Computed values

Task: estimate the PBEsol+SOC + Landauer transport result for Cu at the Σ5 (310)[001] symmetric tilt grain boundary in bcc W (replacing W, 6.3 solute atoms per nm²) (remark: the same calculation in r2SCAN missed its lab check on pure metals' clean boundaries; the solute changed the boundary's structure; the functionals differ widely on the added resistance; may not be converged).
Answer: excess specific resistance relative to the clean boundary 0.070 fΩ m², ASR (area-specific resistance) 1.31 fΩ m², 1 − T̄ (T̄ = mean electron transmission probability) 51.3 % and specific Landauer conductance (per unit area) 0.3927 ×10¹⁵ S/m²

Task: estimate the r2SCAN+rVV10 on r2SCAN geometries result for the recoil ejection of N from the surface of surface obtained by adding 4.8 N atoms per nm² to bare Mo(110) (outward normal impulse on an outermost nitrogen atom bound to the surface via 3 molybdenum neighbors, 0.84 nm² simulation cell at 0 K) (remark: the same calculation in r2SCAN missed its lab check on differences between elements' cohesive energies).
Answer: energy cost of removing a neutral nitrogen atom with all atomic positions fixed 7.26 eV

Q: What does r2SCAN+rVV10 give for one H2O molecule in GeO₂ (amorphous) (at one cell's bottleneck, in a ring of 9 Ge and 9 O atoms, centred 2.26 Å from the nearest atom of the undisturbed glass, closest contact H to O 1.86 Å) (remark: not checked against measurements; a learned potential made the glass; a lower path may be missing)?
A: The bottleneck energy of the easiest permeation path through the glass, relative to the permeant in vacuum is -0.19 eV, the E_a for diffusion (highest transition state on the easiest route through the glass vs. the most stable site) is 0.76 eV and the zero-point energy (ZPE) correction to the energy barrier for permeation is 0.11 eV.

Task: estimate the PBE0-D3(BJ)/SMD//B3LYP-D4 result for Ge–H hydrolysis of GeH₃-H (aqueous, NH₃-assisted) (3 extra explicit H2O, [etchant] = 1 M, direct route, no adduct) (remark: this method missed its lab check).
Answer: complexation free energy at 25 °C (reactant complex minus separated reactants) 26.4 kJ mol⁻¹, Gibbs energy of activation Δ‡G from separated reactants (germanium–oxygen bond formation, germanium–hydrogen bond cleavage and hydrogen transfer, T = 25 °C) 137.3 kJ mol⁻¹ and ΔG of the product complex vs. separated reactants (25 °C) 26.9 kJ mol⁻¹

Task: estimate the RPBE ΔSCF on r2SCAN+rVV10 geometries result for an In atom (in CH3In; bonded to C, and to 3 Ta of the surface) of reacted InMe3 (split into CH3In (on Ta) and 2 × CH3 (on Ta)) on bare Ta(110) (coverage 0.81 per nm²) (remark: not checked against measurements; other products may be lower).
Answer: work-function-corrected In 3d5/2 core-level shift relative to In bonded to 3 C in gaseous InMe3 (adsorbate-free surface Φ added) -1.97 eV

Task: estimate the r2SCAN meta-GGA result for a free-standing 0.42 nm thick (110) film of OsAl (space group Pm-3m) (2 atomic layers, 300 K, current along [1-10]) (remark: not checked against measurements).
Answer: width-normalized ballistic conductance at ΔE_F = -0.2 eV 6.99 G₀/nm, width-normalized ballistic conductance at ΔE_F = -0.1 eV 7.10 G₀/nm, width-normalized ballistic conductance at ΔE_F = +0.1 eV 7.34 G₀/nm and width-normalized ballistic conductance at ΔE_F = +0.2 eV 7.26 G₀/nm

Task: estimate the HSE06 on r2SCAN geometries result for an O atom (bonded to 1 In and 2 Zn; to 1 In and 3 Zn without the defect; 2.98 Å from the defect) at interstitial H (charge -1; as a hydroxyl; nearest metals Zn at 2.5 Å, Zn at 2.7 Å, In at 2.8 Å, Zn at 2.8 Å and In at 3.1 Å) in amorphous ternary oxide containing indium and zinc in a mole ratio of 1 to 2 (remark: such values missed their lab check; a learned potential made the glass; it may ionize in a larger cell; metals trap two of the electrons, and in HSE06 such forms are almost never as stable as charge +1; includes a lasting rearrangement of the glass).
Answer: oxygen-17 quadrupolar coupling C_Q -1.52 MHz

Task: estimate the r2SCAN+rVV10 in VASP result for Bi ad-cluster of 4 atoms on Al(111) (adsorption only, no surface reaction) (remark: this method missed its lab check).
Answer: energy difference between heaped or upright and flat-lying structures (former minus latter) 0.68 eV

Q: What does optB88-vdW//rev-vdW-DF2 give for CH₃ on the Ni-terminated (100) surface of δ-Ni₂Si (axes b < a < c) bearing 2.9 PF₃ species per nm² (slab cell with a surface area of 1.05 nm²) (remark: the same calculation in rev-vdW-DF2 missed its lab check on clean surfaces)?
A: The ΔE_ads (negative for stable adsorption) is -2.23 eV and the weakening of adsorption relative to the clean surface (positive if weaker) is -0.12 eV.

Task: estimate the r2SCAN+rVV10 with HSE06 band edges result for the point defect Mn(Ge) in ordered GeSe₀.₇₅S₀.₂₅ (space group P1̄) (ordered alloy, Wyckoff 2i, coordinated by 1 S and 2 Se at an average distance of 2.53 Å, most favourable growth limit, chemical potentials relative to the elemental phases of -1.8 eV (Mn) and 0 eV (Ge)) (remark: not checked against measurements).
Answer: formation energy E_f of the defect with charge 0 for a Fermi level at the top of the valence band 0.88 eV and formation energy for E_F in the middle of the band gap 0.88 eV

Task: estimate the r2SCAN+rVV10 result for a single Pd adatom on Ir(100).
Answer: distance to the closest Ir atom at the transition state for the easiest surface hop 2.49 Å, Δz from the clean surface's topmost atom, at the saddle point of the hop with the lowest activation energy 2.05 Å, net atomic charge from Bader analysis at the saddle of the easiest hop 0.06 e and magnitude of the adatom's Hirshfeld spin moment at the transition state of the lowest-barrier hop 0.00 Bohr magnetons

Task: estimate the r2SCAN meta-GGA result for a Zn atom (with a share of the trapped electrons; neighbours O at 1.92, 1.99 and 2.04 Å; nearest metal Zn at 2.51 Å; 1.68 Å from the defect) at an O vacancy (charge 0; the missing O was bonded to 1 In, 1 Ga and 2 Zn; nearest metals Zn at 1.7 Å, In at 1.7 Å, Zn at 1.8 Å, Ga at 2.4 Å and Ga at 3.6 Å) in amorphous In-Ga-Zn-O (In:Ga:Zn = 1:4:1) (remark: not checked against measurements; a learned potential made the glass; with the core hole its sign may differ).
Answer: initial-state zinc 1s core-electron binding energy minus its mean value in the film without defects 0.86 eV and initial-state Zn 1s core-level binding energy shift relative to the same atom in the defect-free structure 0.87 eV

Task: estimate the HSE06-D3(BJ) on r2SCAN+rVV10 geometries result for an antiparallel bilayer of H-WTe2 on HfS2 in AbC AcA stacking (stacking listed bottom to top, anions in uppercase, layers strained to a common in-plane lattice constant) (remark: not checked against measurements; rough, as the gap is nearly or fully closed).
Answer: out-of-plane potential difference (top minus bottom, in vacuum) 42.6 mV

Task: estimate the HSE06 ΔSCF on r2SCAN geometries result for a Zn atom (neighbours O at 1.97, 1.99, 2.05, 2.09 and 2.43 Å; nearest metal In at 2.91 Å; 3.1 Å from the defect) at an O vacancy (charge +2; the missing O was bonded to 2 In and 1 Zn; nearest metals Zn at 1.5 Å, In at 2.1 Å, Zn at 2.7 Å, In at 2.9 Å and Zn at 3.1 Å) in amorphous ternary oxide containing indium and zinc in a mole ratio of 2 to 1 (remark: not checked against measurements; a learned potential made the glass; without the cell's charged background, about 0.2 eV higher per unit of positive charge).
Answer: ΔE_B(Zn 2p) with respect to the pristine-film Zn average -0.21 eV

Task: estimate the optB86b-vdW on r2SCAN geometries result for Zr diffusion by exchange with a vacancy in Mo₃Al (space group Pm3̄n) (on the Mo sublattice, in a pair with one Mo vacancy) (remark: not checked against measurements).
Answer: E_b(solute–vacancy), with E_b > 0 for attraction 0.64 eV

Q: What does binary-encounter-Bethe (BEB) theory on G0W0 levels//ωB97X-D3(BJ) give for gaseous c-C4F7 (name: heptafluorocyclobutyl radical) (remark: not checked against measurements)?
A: The rate coefficient for ionization by electron impact (Maxwell–Boltzmann distribution, k_BT_e = 2 eV) is 5.2e-17 m³/s, the rate coefficient for ionization by electron impact (Maxwell–Boltzmann distribution, k_BT_e = 3 eV) is 6.7e-16 m³/s, the rate coefficient for ionization by electron impact (Maxwell–Boltzmann distribution, k_BT_e = 5 eV) is 6.9e-15 m³/s and the rate coefficient for ionization by electron impact (Maxwell–Boltzmann distribution, k_BT_e = 10 eV) is 5.5e-14 m³/s.

Task: estimate the PBEsol on r2SCAN geometries result for boron in place of an titanium atom in amorphous Ti₄₂Si₈N₅₀ (average over sites) (remark: not checked against measurements; a learned potential made the glass).
Answer: substitutional formation energy referenced to bulk B and bulk Ti 2.76 eV

Task: estimate the HSE06 on r2SCAN geometries result for an O atom (bonded to 4 Ga; 3.66 Å from the defect) at interstitial H (charge -1; as a hydroxyl; nearest metals Ga at 2.2 Å, Ga at 2.4 Å, In at 2.7 Å, In at 3.0 Å and Ga at 3.2 Å) in amorphous ternary oxide containing indium and gallium in a mole ratio of 1 to 5 (remark: such values missed their lab check; a learned potential made the glass; metals trap two of the electrons, and in HSE06 such forms are almost never as stable as charge +1; includes a lasting rearrangement of the glass).
Answer: oxygen-17 quadrupolar coupling C_Q -4.25 MHz

Q: What does r2SCAN-D4/SMD//B3LYP-D4 give for Ge-H bond breaking of Ge(GeH₃)₃-H, modeling germanium, by water with the help of H₃PO₄ in aqueous medium (3 extra explicit H2O, [etchant] = 1 M, direct route, no adduct) (remark: this method missed its lab check; ωB97M-V's barriers for Ge and SiGe are far above those from measured etch rates)?
A: The ΔG‡ at 25 °C (maximum rise in G from the reactants or any prior minimum) is 142.9 kJ mol⁻¹ and the log10 of the pseudo-first-order Eyring rate constant per bond in s⁻¹ at 25 °C and 1 mol/L etchant is -12.2.

Task: estimate the ωB97M-V/SMD//B3LYP-D4 with no outer waters result for the aqueous species Hf(C₄H₃O₆)(H₂O)₅⁺ (dodecahedral, singlet, ligand bound by 1 alcohol O and 2 carboxyl O, protonated at alcohol O; ligand, in any protonation state: L-tartrate).
Answer: intrinsic atomic orbital (IAO) charge of the Hf atom 1.76 e, q(L-tart), IAO -1.82 e, average net charge per water ligand from IAO population analysis 0.21 e and charge of the most positive hydrogen atom in the intrinsic atomic orbital basis 0.446 e

Task: estimate the r2SCAN with semicore states result for the 102 O atoms in amorphous In-Ga-Zn oxide (In:Ga:Zn = 3:2:1) (defect-free, quenched sample 3) (remark: such values missed their lab check; a learned potential made the glass).
Answer: mean absolute ¹⁷O quadrupolar coupling constant C_Q over all sites 3.64 MHz, site-averaged magnitude of the ¹⁷O NMR quadrupolar coupling C_Q (49 sites with 3 metal atoms in the first coordination shell) 4.68 MHz and site-averaged magnitude of the ¹⁷O NMR quadrupolar coupling C_Q (52 sites with 4 metal atoms in the first coordination shell) 2.69 MHz

Q: What does ωB97X-D3(BJ) give for the gas-phase ligand exchange VOCl3 + AlH(CH3)2 → VH(O)Cl2 + Al(CH3)2Cl?
A: The V–Cl bond distance (reacting bond, first reactant) is 2.12 Å, the BO_Mayer(V–Cl) of the reacting bond in reactant 1 is 1.12, the first reactant's Hirshfeld charge on vanadium is 0.45 e, the bond distance d(Al–H) (reactant 2, reacting bond) is 1.59 Å, the Mayer bond order of the reacting Al-H bond in the second reactant is 0.94 and the Hirshfeld atomic charge q(Al) in the second reactant is 0.55 e.

Task: estimate the r2SCAN meta-GGA result for a Ga atom (neighbours O at 1.83, 1.87 and 1.87 Å; H at 1.69 Å; nearest metal Ga at 2.99 Å; 1.69 Å from the defect) at an O vacancy holding one H (charge +1; as H on metal; the missing O was bonded to 3 Ga; nearest metals Ga at 1.7 Å, Ga at 1.9 Å, Ga at 2.8 Å, Ga at 2.9 Å and Ga at 3.2 Å) in a-Ga₂O₃ (remark: such values missed their lab check; a learned potential made the glass; the sign means little, as η is near 1).
Answer: ⁷¹Ga quadrupolar coupling constant C_Q -10.4 MHz and η (EFG) 0.96

Q: What does HSE06 hybrid DFT give for an As dangling bond (backed by one As, one Ga and one In) with added S near the interface of Al₂O₃ on As-terminated In₀.₅Ga₀.₅As(001) (0.9 Å beneath the top (001) surface of In₀.₅Ga₀.₅As, As-terminated, in contact with Al₂O₃, interface 1) (remark: one site in one model; the site was built around H, so may be tight; a lower structure may be missing; the passivant also bonds to other atoms; includes a wider rearrangement of the stack; not checked against measurements)?
A: The energy required to remove the S atom to a free neutral atom at fixed defect charge +1 is 3.53 eV.